{"formula": "Rh", "sg": "Fm-3m", "case": "Cd migration by the vacancy mechanism, on Rh's site, paired with a vacancy of Rh", "xc": "r2SCAN meta-GGA", "Bader charge on Cd at the saddle point [e]": 0.46, "transition-state cadmium magnetic moment [μ_B]": 0, "V_rel (saddle point) [Å³]": 2.9, "d_min(Cd-Rh) at the TS [Å]": 2.68}